[LDA (VWN)] MoSTe, ultrathin sheet: CBM effective mass = 0.67 m0
[r²SCAN] O6Sb2W (#41) (remark: doubtful): CBM effective mass = 1.37 m0
[DFT-LDA] Hf3S5Se (P3m1): CBM effective mass = 0.52 m0
[MS2] calcite-type BLuO3: CBM effective mass = 0.46 m0
[GGA-PBE] wurtzite TeZn: CBM effective mass = 0.08 m0; vs experimental value: TeZn (F-43m): electron mass = 0.124 m_e
[GGA-PBE] SnTe2Zn (#186): CBM effective mass = 0.35 m0
[PBEsol+D3] GeI4Sn, ultrathin sheet, biaxially strained in plane by -0.75%: CBM effective mass = 0.26 m0
[GGA-PBEsol] GeO8Si3 (#5): CBM effective mass = 0.60 m0
[GLLB-SC] Li6O6Te (#148), (0001) biaxial strain, ε = +3.6%: CBM effective mass = 0.85 m0
[r²SCAN] defect chalcopyrite In2Te4Zn, at 1.5 gigapascals: CBM effective mass = 0.14 m0
[GGA-PBEsol] anti-CdCl2-type Cs2O, (0001) biaxial strain, ε = -1.2%: CBM effective mass = 0.36 m0
[rev-vdW-DF2] BeLa2Sb2Te (#187): CBM effective mass = 0.53 m0
[PBE+U] Cs2LiO4V (#36), (001) biaxial strain, ε = +2% (remark: doubtful): CBM effective mass = 4.15 m0
[r²SCAN] CrKO7P2 (#5) (remark: doubtful): CBM effective mass = 2.51 m0
[GGA-PBEsol] O2Si (#139), at 6 gigapascals: CBM effective mass = 0.62 m0; vs experimental value: O2Si (amorphous): electron mass = 0.5 m_e (film, tunnelling effective mass, thermally grown thin oxide, Fowler-Nordheim tunnelling)
[GGA-PBEsol] MgSe2Zn (#166) (remark: doubtful: the gap is so narrow that the bands may be inverted): CBM effective mass = 0.21 m0
[GLLB-SC] AlAs3Ga2 (#44), uniaxial strain ∥ [010]: -0.8%: CBM effective mass = 0.07 m0
[optB88-vdW] AlGa4N5 (#166): CBM effective mass = 0.25 m0
[LAK] BaHfO6SnSr (#84): CBM effective mass = 0.39 m0
[PBE+D3(BJ)] MgO2Zn (#31), uniaxial strain ∥ [010]: +1%: CBM effective mass = 0.28 m0
[DFT-LDA] Zr2N2S (P63/mmc), +0.75% shear strain between [1-100] and [11-20]: CBM effective mass = 0.42 m0
[GGA-PBEsol] Nb2O5 (#59): CBM effective mass = 0.61 m0; vs experimental value: Nb2O5 (phase not stated): electron mass = 3 m_e (density-of-states)
[r²SCAN] AlBGaN3 (#156): CBM effective mass = 0.40 m0
[GGA-PBEsol] MgZn3O4 (P3m1), -1.2% biaxial strain in the (0001) plane (remark: doubtful: the differences between the cells may be largely numerical noise or rounding): CBM effective mass = 0.21 m0